crystal  space group  system  method  remark  direct MPE electron capture cross section at 300 K (initial charge 0) [cm²]
α-aluminum(III) oxide  R3̄c  hydrogen-magnesium pair (Hᵢ–Mg_Al), net spin 0 μB at charge 0 and 1 μB at charge -1, in a metastable form at charge 0  r²SCAN + one-dimensional multiphonon theory with HSE06 coupling  one charge is never the lowest (negative U); one vibration describes it poorly; from an extrapolated curve; such values missed their lab check badly, and real capture can be far faster  5.3e-21